cubic boron nitride [F-43m], interstitial Fe, net charge: -1, unpaired electrons: 1 by r2SCAN meta-GGA -> distance between Fe and its nearest N neighbour 1.71 angstrom, radial force constant of the shortest Fe–N pair 35.6 eV/Å², Fe–B distance to the 2 nearest B neighbors 1.82 angstrom, Fe–B bond-stretching stiffness for each of the 2 B atoms closest to Fe 19.1 eV/Å², d(Fe–B) for the 3rd nearest B atom 1.84 angstrom, Fe–B stretching force constant for the 3rd nearest B atom 14.9 eV/Å²